Computed values

1. H₂O on Al/Cu-terminated θ-CuAl₂(101): detailed balance with unit sticking on optB88-vdW//rev-vdW-DF2 (remark: the same calculation in rev-vdW-DF2 missed its lab check on binding energies) lg(k_des/s⁻¹) at T = 200 °C 10.3, lg(k_des/s⁻¹) at T = 300 °C 11.1, lg(k_des/s⁻¹) at T = 400 °C 11.7
2. AlHCl₂ on aluminum-terminated D0₂₃-structured ZrAl₃(110): detailed balance with unit sticking on r²SCAN+rVV10//rev-vdW-DF2 (remark: the same calculation in rev-vdW-DF2 missed its lab check on binding energies) lg(k_des/s⁻¹) at T = 200 °C -7.2, lg(k_des/s⁻¹) at T = 300 °C -3.1, lg(k_des/s⁻¹) at T = 400 °C -0.1
3. adsorbed SiCl₃CH₃ on Co(0001): detailed balance with unit sticking on rev-vdW-DF2 (remark: this method missed its lab check on binding energies) lg(k_des/s⁻¹) at T = 200 °C 11.5, lg(k_des/s⁻¹) at T = 300 °C 12.2, lg(k_des/s⁻¹) at T = 400 °C 12.6
4. SiH₃Br adsorbate on a Sc/Si-terminated ScSi(010) slab (bulk axes c < a < b): detailed balance with unit sticking on optB88-vdW//rev-vdW-DF2 (remark: the same calculation in rev-vdW-DF2 missed its lab check on binding energies; some starts fell apart, so it may be short-lived) lg(k_des/s⁻¹) at T = 200 °C -2.4, lg(k_des/s⁻¹) at T = 300 °C 0.8, lg(k_des/s⁻¹) at T = 400 °C 3.1
5. Al(C2H5)2Cp adsorbed on Al-terminated Ni2Al3(10-11): detailed balance with unit sticking on r²SCAN+rVV10//rev-vdW-DF2 (remark: the same calculation in rev-vdW-DF2 missed its lab check on binding energies; an adsorbate's ring lies on the surface, and has nearly left its metal; some starts fell apart, so it may be short-lived) lg(k_des/s⁻¹) at T = 200 °C -4.0, lg(k_des/s⁻¹) at T = 300 °C 0.0, lg(k_des/s⁻¹) at T = 400 °C 2.7
6. cyclo[CH₂CH₂CH₂CH₂CH₂] on the Si/Ti-terminated C54 TiSi₂(131) surface (a < b < c setting): detailed balance with unit sticking on optB88-vdW//rev-vdW-DF2 (remark: the same calculation in rev-vdW-DF2 missed its lab check on binding energies) lg(k_des/s⁻¹) at T = 200 °C 8.5, lg(k_des/s⁻¹) at T = 300 °C 9.9, lg(k_des/s⁻¹) at T = 400 °C 10.8
7. AlH2Cp adsorbed on Al/Cu-terminated η2-CuAl(001) (axes b < c < a): detailed balance with unit sticking on rev-vdW-DF2 (remark: this method missed its lab check on binding energies) lg(k_des/s⁻¹) at T = 200 °C -4.5, lg(k_des/s⁻¹) at T = 300 °C -0.7, lg(k_des/s⁻¹) at T = 400 °C 2.0
8. RuF₄/RuAl(110) with mixed Al/Ru termination: detailed balance with unit sticking on optB88-vdW//rev-vdW-DF2 (remark: the same calculation in rev-vdW-DF2 missed its lab check on binding energies; some starts fell apart, so it may be short-lived) lg(k_des/s⁻¹) at T = 200 °C -38.6, lg(k_des/s⁻¹) at T = 300 °C -28.6, lg(k_des/s⁻¹) at T = 400 °C -21.7
9. CH₃N(CH₃)CH₂CHNCH₃ adspecies on the Al termination of NiAl(100): detailed balance with unit sticking on RPBE//rev-vdW-DF2 (remark: the same calculation in rev-vdW-DF2 missed its lab check on binding energies) lg(k_des/s⁻¹) at T = 200 °C 2.4, lg(k_des/s⁻¹) at T = 300 °C 5.6, lg(k_des/s⁻¹) at T = 400 °C 7.7
10. NiCl2 adsorbed on Ni(111): detailed balance with unit sticking on r²SCAN+rVV10//rev-vdW-DF2 (remark: the same calculation in rev-vdW-DF2 missed its lab check on binding energies) lg(k_des/s⁻¹) at T = 200 °C -17.1, lg(k_des/s⁻¹) at T = 300 °C -11.3, lg(k_des/s⁻¹) at T = 400 °C -7.2
11. Ni(CH₂CHCH₂)₂ surface species on NiSi(010) with Ni and Si in the outermost layer (axis lengths b < a < c): detailed balance with unit sticking on RPBE//rev-vdW-DF2 (remark: the same calculation in rev-vdW-DF2 missed its lab check on binding energies; some starts fell apart, so it may be short-lived) lg(k_des/s⁻¹) at T = 200 °C 1.5, lg(k_des/s⁻¹) at T = 300 °C 4.6, lg(k_des/s⁻¹) at T = 400 °C 6.7
12. adsorbed CH₃CH₂CHCH₂ on Rh(100): detailed balance with unit sticking on r²SCAN+rVV10//rev-vdW-DF2 (remark: the same calculation in rev-vdW-DF2 missed its lab check on binding energies) lg(k_des/s⁻¹) at T = 200 °C -2.1, lg(k_des/s⁻¹) at T = 300 °C 1.2, lg(k_des/s⁻¹) at T = 400 °C 3.6